At the vdW-DF-C09 level, Mo3Ru [No. 223] shows a density of states within about 0.4 eV of the Fermi energy of 1.089 states/eV per atom.
At the r2SCAN meta-GGA level, V substituting for Ti (12-fold site) in Ti3B2 [P4/mbm] (1 in 18) shows a density of states within about 0.4 eV of the Fermi energy of 0.906 states/eV per atom.
At the revTPSS level, Mg4Ga2N [No. 141] shows a density of states within about 0.4 eV of the Fermi energy of 0.161 states/eV per atom.
At the r2SCAN+SOC level, a neutral Nb vacancy (site 2 of 4) in Nb4VC2N3 [Amm2] (50-atom cell, from the pure elements) (remark: doubtful: it includes the strain energy of another functional's geometry) shows a formation energy of 3.05 eV.